DFT results

| Compound | Symmetry | System | Method | Remark | Result |
|---|---|---|---|---|---|
| octachloronaphthalene | P2$_{1}$/c | Cl-site O, on the 4e position, fractional coordinates 0.25, 0.57, 0.26 | r2SCAN+rVV10 with HSE06 band edges | - | unpaired electrons (charge 0) 1; unpaired electrons (charge -1) 0.00 |
| MgIn$_{2}$N$_{2}$ | R-3m | (0001) facet, In termination above N | r²SCAN | - | tensile surface stress averaged over directions 1.6 N/m |
| SrGa$_{2}$Sb$_{2}$O$_{7}$ | R32 | - | r²SCAN | - | calculated band gap 3.63 eV |
| Ba$_{3}$Ta$_{2}$O$_{8}$ | R-3m | (01-12) facet, O termination above Ba | r²SCAN | - | filled surface states above valence top 0.25 eV; empty surface states below conduction bottom 0.41 eV; tensile surface stress averaged over directions 1.0 N/m |
| CuGa$_{2}$AsTe$_{2}$ | I-4m2 | (001) facet, a half layer of Cu termination above Te, from the bulk band edges | HSE06 | - | ionization potential 4.78 eV |
| SrY$_{2}$S$_{4}$ | Cmcm | Sr-site Li | HSE06 | - | transition level above valence band (+1/-1) 0.89 eV; transition level below conduction band (+1/-1) 1.35 eV |
| ZrCu | Cm | (110) surface, ending in Cu over Zr and Cu and, on the other side, ending in Cu over Zr and Zr | r²SCAN | - | mean surface energy 1.70 J/m²; mean tensile surface stress averaged over directions 1.2 N/m |
| PtOF$_{2}$ | Pca2$_{1}$ | O-site S, assuming phase equilibrium with the bulk decomposition products | r2SCAN+rVV10 with HSE06 band edges | - | formation energy with Fermi level at valence band top (charge +1) 3.32 eV; formation energy with Fermi level at valence band top (charge 0) 3.50 eV |
| m-hafnium oxide | - | Hf-site Si neighboring an O vacancy | HSE06 | some electrons of Si_Hf–v_O(-4) may be the host's own | net spin moment (charge -4) 0 μB |
| Sr11Mg2Si10 | C2/m | Mg and Sr on each other's sites, charge: 0 | r²SCAN | - | energy to exchange two nearby atoms 1.11 eV |
| Ge$_{4}$Se$_{9}$ | Pca2$_{1}$ | Ge vacancy, 4a site at (0.17, 0.81, 0.92) | r2SCAN+rVV10 with HSE06 band edges | further charges may be stable | transition level above valence band (0/-1) 1.53 eV; transition level below conduction band (0/-1) 0.75 eV; transition level above valence band (-1/-2) 1.55 eV; transition level below conduction band (-1/-2) 0.73 eV |
| SrMgB$_{2}$O$_{5}$ | P2$_{1}$/c | Mg-site Li | r2SCAN with HSE06 band edges | further charges may be stable | zero phonon line (electron capture at charge 0) 4.72 eV; relaxation energy (electron capture at charge 0) 1.46 eV; mean phonon energy (electron capture at charge 0) 87 meV; lower bound on the Huang Rhys factor (electron capture at charge 0) 16.9; classical barrier to nonradiative capture (electron capture at charge 0) 1.82 eV; emission peak if radiative (electron capture at charge 0) 3.26 eV |
| VIrGe | F-43m | (110) facet, VIrGe termination above VIrGe | r²SCAN | - | work function 4.48 eV |
| SrB$_{2}$S$_{4}$ | R-3 | (0001) facet, Sr termination above 3 S | r²SCAN | - | surface energy 0.22 J/m2 |
| iron arsenic sulfide | P2$_{1}$/c | S-site F | r2SCAN with HSE06 band edges | - | zero phonon line (electron capture at charge +1) 0.81 eV; relaxation energy (electron capture at charge +1) 0.19 eV; mean phonon energy (electron capture at charge +1) 37 meV; lower bound on the Huang Rhys factor (electron capture at charge +1) 5.1; classical barrier to nonradiative capture (electron capture at charge +1) 0.51 eV; emission peak if radiative (electron capture at charge +1) 0.62 eV |
| Hf$_{0.25}$Ta$_{0.75}$Al$_{3}$ | I4/mmm | randomly substituted solid solution | r²SCAN | - | mean nearest neighbour distances (Ta–Al) 2.83 Å; mean nearest neighbour distances (Hf–Al) 2.85 Å |
| PtGeF$_{6}$ | C2/m | - | HSE06 | - | calculated layer band gap 3.77 eV |
| α-alumina | R-3c | interstitial Ru | HSE06 | further charges may be stable | emission width at 300 K (hole capture at charge +1) 0.92 eV |
| copper tungstate | P-1 | (01-1) facet, O termination above Cu | r²SCAN | - | surface energy 0.61 J/m2 |
| scandium tungstate | Pbcn | (100) facet, O termination above O and WO, from the bulk band edges | HSE06 | - | ionization potential 9.45 eV |
| Ag$_{2}$Zn$_{3}$F$_{8}$ | C2/m | Zn vacancy, Wyckoff 2a (0, 0, 0), at the chemical potential limit that most favors the defect | r2SCAN with HSE06 band edges | further charges may be stable | formation energy with Fermi level at valence band top (charge -1) 1.25 eV; formation energy with Fermi level at valence band top (charge -2) 4.06 eV |
| SrRu2Zn2B | P4/mmm | (101) surface, ending in half a plane of RuB over Zn | r²SCAN | - | work function 3.98 eV |
| SrRh$_{2}$O$_{4}$ | Pmmn | (011) facet, a half layer of O termination above Sr, from the bulk band edges | r²SCAN | - | electron affinity 2.84 eV |
| cubic Laves phase NaAu$_{2}$ | - | (111) facet, Au termination above Na and, on the other side, Na termination above 3 Au | r²SCAN | - | mean surface energy 0.77 J/m²; mean tensile surface stress averaged over directions 0.9 N/m |